Compound	Functional	Remark	Result
a-Si0.7Al0.13Zr0.09Y0.08O0.99N0.61	r²SCAN+rVV10	a learned potential made the glass	300 K min. thermal conductivity (Cahill-Pohl) 1.3 W m⁻¹ K⁻¹; high-temperature minimum thermal conductivity (Cahill model) 1.6 W m⁻¹ K⁻¹; longitudinal sound velocity vl 7.29 km s⁻¹; shear wave velocity 4.00 km s⁻¹
a-ZrO2–TiO2–Al2O3 (87.6 mol% ZrO2, 9.3 mol% TiO2, 3.1 mol% Al2O3)	r²SCAN with HSE06's shift	a learned potential made the glass	calculated Tauc optical gap 4.590 eV; refractive index at a wavelength of 633 nm 2.218
a-SiO2–La2O3 (89.5 mol% SiO2, 10.5 mol% La2O3)	r²SCAN+rVV10	a learned potential made the glass; this method failed its lab check; its conductivities tend to be low	Allen-Feldman thermal conductivity at 100 K 0.363 W m⁻¹ K⁻¹; Allen-Feldman thermal conductivity at 150 K 0.497 W m⁻¹ K⁻¹; Allen-Feldman thermal conductivity at 200 K 0.592 W m⁻¹ K⁻¹; Allen-Feldman thermal conductivity at 250 K 0.662 W m⁻¹ K⁻¹; Allen-Feldman thermal conductivity at 400 K 0.791 W m⁻¹ K⁻¹; Allen-Feldman thermal conductivity at 500 K 0.839 W m⁻¹ K⁻¹
amorphous B70Si30 oxide	r²SCAN+rVV10	a learned potential made the glass; this method failed its lab check; its conductivities tend to be low	Allen-Feldman thermal conductivity at 600 K 0.850 W m⁻¹ K⁻¹